Calculations on CrMoN2 in P4/mmm, No. 123 (at 6 GPa) with PBEsol yield a D(E) averaged from about 0.2 eV below to about 0.2 eV above E_F of 0.725 states/eV per atom, a Fermi velocity averaged over the Fermi surface of 3.882 10⁵ m/s, a spin polarization P close to the Fermi level of 7.81 % and a highest spin moment of any atom of 2.201 μ_B. With PBEsol, we obtain for LiPd2Zn in Fm-3m, No. 225 a D(E) averaged from about 0.2 eV below to about 0.2 eV above E_F of 0.174 states/eV per atom and a Fermi velocity averaged over the Fermi surface of 10.28 10⁵ m/s. With OFR2, we obtain for AuCu7 in Fm-3m, No. 225 a D(E) averaged from about 0.2 eV below to about 0.2 eV above E_F of 0.305 states/eV per atom. With MS-B86bl, we obtain for Pd6CuIn2 in C2/m, No. 12 a D(E) averaged from about 0.2 eV below to about 0.2 eV above E_F of 0.400 states/eV per atom. Calculations on CdCoOS in P4/nmm with PBEsol+SOC yield a D(E) averaged from about 0.2 eV below to about 0.2 eV above E_F of 0.865 states/eV per atom, a highest spin moment of any atom of 1.900 μ_B and a maximum on-site orbital magnetic moment (absolute value) of 0.102 μ_B. Calculations on corundum-type V2O3 with r2SCAN-L yield a D(E) averaged from about 0.2 eV below to about 0.2 eV above E_F of 0.675 states/eV per atom, a spin polarization P close to the Fermi level of 99.91 % and a highest spin moment of any atom of 1.882 μ_B. Measurements on it find an ordered moment of 1.2 μB (for V). Calculations on Ag2Si3 in P63/mmc, No. 194 with PBEsol yield a D(E) averaged from about 0.2 eV below to about 0.2 eV above E_F of 0.362 states/eV per atom. Calculations on TiMnTe4 in P-3m1, No. 164 with BEEF-vdW yield a D(E) averaged from about 0.2 eV below to about 0.2 eV above E_F of 0.628 states/eV per atom, a spin polarization P close to the Fermi level of 14.59 %, a highest spin moment of any atom of 3.169 μ_B, a magneto-crystalline anisotropy energy per atom (positive values indicate an easy axis) of 0.318 meV/atom, a uniaxial magnetocrystalline anisotropy constant K_u (positive for easy axis) of 1.810 MJ/m³ and a local orbital moment on the most magnetic species of 0.076 μ_B. With LDA, we obtain for FePt2Ni in P4/mmm (+1.5% biaxial strain in the (001) plane) a D(E) averaged from about 0.2 eV below to about 0.2 eV above E_F of 0.940 states/eV per atom, a Fermi velocity averaged over the Fermi surface of 2.997 10⁵ m/s, a spin polarization P close to the Fermi level of -56.35 % and a highest spin moment of any atom of 3.081 μ_B. Calculations on HfCuSiAs in P4/nmm (+0.75% shear strain between [001] and [100]) with HSE06 yield a D(E) averaged from about 0.2 eV below to about 0.2 eV above E_F of 0.102 states/eV per atom. With PBEsol, we obtain for Co2Pt2Cu3 in R3m, No. 160 a D(E) averaged from about 0.2 eV below to about 0.2 eV above E_F of 0.857 states/eV per atom, a spin polarization P close to the Fermi level of -59.71 % and a highest spin moment of any atom of 1.717 μ_B. With r2SCAN, we obtain for Ti5N4 in R-3m, No. 166 a D(E) averaged from about 0.2 eV below to about 0.2 eV above E_F of 0.636 states/eV per atom.